According to DFT (PBEsol), Ta4TiTl3 in Cmmm, orthorhombic has a volumetric mass density of 15.22 g/cc, a mean nearest-neighbor separation of 2.868 Å, a lattice constant a of 8.989 Å, a b-axis length of 9.122 Å, a cell parameter along the c axis of 3.684 Å and an average distance between Ti and its 12 nearest neighbours of 2.968 Å.
According to r2SCAN meta-GGA, Ta3Zr3GaBi2 in P-62m, hexagonal (remark: doubtful: the cell's symmetry or starting geometry may have kept it from a lower structure) has a volumetric mass density of 11.45 g/cc, a mean nearest-neighbor separation of 2.758 Å, a lattice constant a of 7.514 Å, a cell parameter along the c axis of 3.870 Å and an average distance between Ta and its 12 nearest neighbours of 3.066 Å.
According to r2SCAN meta-GGA, Ga3Al2N2Sb2P in Cm, monoclinic has a volumetric mass density of 5.043 g/cc, a mean nearest-neighbor separation of 2.143 Å, a lattice constant a of 19.53 Å, a b-axis length of 3.671 Å, a cell parameter along the c axis of 5.404 Å and a β (conventional cell) of 105.9 deg.
According to DFT (PBEsol), U3ReO12 in Im-3m, cubic has a volumetric mass density of 6.820 g/cc, a mean nearest-neighbor separation of 1.969 Å, a lattice constant a of 8.102 Å, an average distance between U and its 6 nearest neighbours of 2.069 Å and an average distance between Re and its 6 nearest neighbours of 1.895 Å.
According to r²SCAN+D3(BJ), ordered Al0.5Ga0.5Se in Cm, monoclinic has a volumetric mass density of 4.265 g/cc, a mean nearest-neighbor separation of 2.435 Å, a lattice constant a of 6.519 Å, a b-axis length of 11.29 Å, a cell parameter along the c axis of 8.370 Å and a β (conventional cell) of 105.0 deg.
At the HSE06 hybrid DFT level, BaSr3Se3Te in Immm shows a volumetric mass density of 4.646 g/cc, a mean nearest-neighbor separation of 3.156 Å, a lattice constant a of 6.480 Å, a b-axis length of 6.546 Å, a cell parameter along the c axis of 12.89 Å and an average distance between Ba and its 6 nearest neighbours of 3.271 Å.
At the r2SCAN meta-GGA level, Ir3RhAl12 in Imm2, orthorhombic shows a volumetric mass density of 6.832 g/cc, a mean nearest-neighbor separation of 2.505 Å, a lattice constant a of 4.266 Å, a b-axis length of 15.48 Å, a cell parameter along the c axis of 7.386 Å and an average distance between Ir and its 11 nearest neighbours of 2.660 Å.
At the r2SCAN meta-GGA level, ordered HfMo0.5W0.5O5 in Pm, monoclinic shows a volumetric mass density of 7.360 g/cc, a mean nearest-neighbor separation of 1.881 Å, a b-axis length of 3.763 Å, a cell parameter along the c axis of 7.427 Å, a β (conventional cell) of 90.89 deg and an average distance between W and its 6 nearest neighbours of 1.944 Å.
According to DFT (PBEsol), K4LiAg3Se4 in I-42m, tetragonal has a volumetric mass density of 4.469 g/cc, a mean nearest-neighbor separation of 2.897 Å, a lattice constant a of 6.282 Å, a cell parameter along the c axis of 15.12 Å, an average distance between Ag and its 4 nearest neighbours of 2.744 Å and an average distance between Li and its 4 nearest neighbours of 2.679 Å.
At the r2SCAN meta-GGA level, Mn3CrFe3Co4Si5 in R3m, rhombohedral (remark: doubtful) shows a volumetric mass density of 7.246 g/cc, a mean nearest-neighbor separation of 2.360 Å, a lattice constant a of 7.880 Å, a cell parameter along the c axis of 9.721 Å, an average distance between Cr and its 14 nearest neighbours of 2.605 Å and an average distance between Co and its 14 nearest neighbours of 2.580 Å.
According to r2SCAN meta-GGA, Mg2Zr6Co3Ru5 in Pm has a volumetric mass density of 8.196 g/cc, a mean nearest-neighbor separation of 2.716 Å, a lattice constant a of 7.805 Å, a b-axis length of 4.508 Å, a cell parameter along the c axis of 7.805 Å and a β (conventional cell) of 109.4 deg.
At the HSE06 hybrid DFT level, BaPb3Mg2F12 in Amm2, orthorhombic shows a volumetric mass density of 6.747 g/cc, a mean nearest-neighbor separation of 2.197 Å, a lattice constant a of 5.574 Å, a b-axis length of 5.572 Å, a cell parameter along the c axis of 16.41 Å and an average distance between Ba and its 12 nearest neighbours of 2.811 Å.